DFT results

Crystal & Symmetry & Theory & ΔH$_{mix}$ relative to KNbO$_{3}$ (R-3) and KTaO$_{3}$ (R-3) [meV/atom] \\
\hline
K$_{2}$TaNbO$_{6}$ & R3, rhombohedral & optB88-vdW & 1.382 \\